Calculations on the (101̄0) face of hexagonal zirconium copper aluminum silicide (Zr₃CuAl₃Si₂) (P6̄2m, #189) (t_film = 11.6 Å) with optB88-vdW (remark: doubtful: it includes the strain energy of another functional's geometry) yield a surface energy of 1.88 J m⁻².

Calculations on the (001) face of orthorhombic indium telluride (In₃Te) (Pnma, #62) (t_film = 16.1 Å) with DFT-LDA (remark: doubtful: it includes the strain energy of another functional's geometry) yield a surface energy of 0.36 J m⁻².

Calculations on the (110) surface of ZrTaC (C2/m) (12.1 Å film) with SG4 (remark: doubtful: it includes the strain energy of another functional's geometry) yield a surface energy of 2.98 J m⁻².

Calculations on a (110)-oriented orthorhombic AlBInP₃ surface (Pmn2₁, #31) (t_film = 10.5 Å) with HISS (remark: doubtful: it includes the strain energy of another functional's geometry) yield a surface energy of 1.14 J m⁻².

Calculations on a (100)-oriented tetragonal dihafnium silicide surface (I4/mcm, #140) (t_film = 13.0 Å) with PET-OMat-S (machine-learned potential) yield a surface energy of 2.35 J m⁻².

With HSE06 hybrid DFT, we obtain for a (100)-oriented tetragonal barium dioxide surface (t_film = 3.8 Å) a surface energy of 0.69 J m⁻².

Calculations on the (0001) face of rhombohedral iridium platinum antimonide (IrPt₃Sb₈) (R3̄, #148) (t_film = 3.7 Å) with vdW-DF2 (remark: doubtful: it includes the strain energy of another functional's geometry) yield a surface energy of 0.34 J m⁻².

Calculations on a (110)-oriented tetragonal Mo-Cr compound Mo₄Cr₅ surface (I4/mmm, #139) (t_film = 6.3 Å) with DFT (PBEsol) yield a surface energy of 3.07 J m⁻².

Calculations on a (100)-oriented tetragonal Sc-Au-Ag compound ScAuAg surface (P4/nmm, #129) (t_film = 3.5 Å) with PET-OMat-S (machine-learned potential) yield a surface energy of 1.20 J m⁻².

With HSE06 hybrid DFT, we obtain for the (010) surface of GeSiO4 (Cmmm) (9.2 Å film) a surface energy of 1.22 J m⁻².

Calculations on the (010) surface of ZrTaW2C4 (P21/m) (4.7 Å film) with r2SCAN+D3(BJ)+SOC (remark: doubtful: it includes the strain energy of another functional's geometry) yield a surface energy of 3.52 J m⁻².

Calculations on a (010)-oriented orthorhombic ClGdO₃Se surface (Pnma, #62) (t_film = 7.0 Å) with DFT (PBEsol) yield a surface energy of 0.37 J m⁻².